Computed values

Tl2IrBr2F4 (C2/m) / r²SCAN+rVV10 / ΔEf -1.45 eV/atom
Cs3Sc2Cl9 (R-3c) / r²SCAN+rVV10 / average Bader volume of Cs 36.3 Å³ / average Bader volume of Sc 9.7 Å³ / average Bader volume of Cl 31.2 Å³